Calculated properties

Within HSE06 ΔSCF on r2SCAN+rVV10 geometries, a surface O atom (bonded to 2 Hf, and to Hf of the adsorbate; 0.7 Å below the adsorbate-free surface's top heavy atom) beside the adsorbed product of the step (O)2Hf(NEtMe)2* + H2O → (O)2Hf(NEtMe)(OH)* + HNEtMe (earlier: Hf(NEtMe)4 binds at O-H and loses NEtMe as HNEtMe, then the grafted group loses NEtMe as HNEtMe to another O-H) on OH-terminated m-HfO2(-111) (terminal OH: 2.3 nm⁻², bridging OH: 2.3 nm⁻²) (coverage 0.76 per nm²) (remark: its lab check passed, but had no case like this; the product may have lower forms) is found to have an O 1s core-level binding energy (CLBE, from the surface's pre-adsorption vacuum level, aligned to one measured peak) of 535.14 eV and an O 1s core-level shift with respect to the substrate line of -0.05 eV.
Within PBEsol ΔSCF on r2SCAN+rVV10 geometries, a surface O atom (bonded to H and Si, and to Sn of the adsorbate; donating an H bond to O; level with the adsorbate-free surface's top heavy atom) beside the adsorbed product of the step Sn-O-H* + HfCl4 → Sn-O-HfCl3* + HCl (earlier: SnCl4 binds at O-H and loses Cl as HCl, then H2O replaces the grafted group's Cl with OH, releasing HCl (three times)) on hydroxylated α-cristobalite SiO2(101) (single silanols, 4.9 OH/nm²) (coverage 0.61 per nm²) (remark: its lab check passed, but had no case like this; the product may have lower forms) is found to have an O 1s core-level binding energy (CLBE, from the surface's pre-adsorption vacuum level, aligned to one measured peak) of 539.70 eV and an O 1s core-level shift with respect to the substrate line of 1.76 eV.
An O atom (in C2H4O2; bonded to H and C) of reacted acetic acid (inserted into a surface Si-Si bond) on F-terminated Si(100)-(2×1) (one F per dimer atom) (coverage 0.85 per nm²) was studied in r2SCAN ΔSCF on r2SCAN+rVV10 geometries (remark: other products may be lower), where its O 1s core-level binding energy (CLBE, from the surface's pre-adsorption vacuum level, aligned to one measured peak) equals 539.16 eV.
A surface O atom (bonded to 2 Al, and to B of the adsorbate; accepting an H bond from O; 0.1 Å above the adsorbate-free surface's top heavy atom) beside the adsorbed product of the step O-H* + B2H6 → O-B2H5* + H2 on hydroxylated α-Al2O3(0001), with 15.3 bridging OH per nm² (coverage 0.73 per nm²) was studied in PBEsol ΔSCF on r2SCAN+rVV10 geometries (remark: its lab check passed, but had no case like this; the product may have lower forms), where its O 1s core-level binding energy (CLBE, from the surface's pre-adsorption vacuum level, aligned to one measured peak) equals 535.67 eV and its O 1s core-level shift with respect to the substrate line equals 1.33 eV.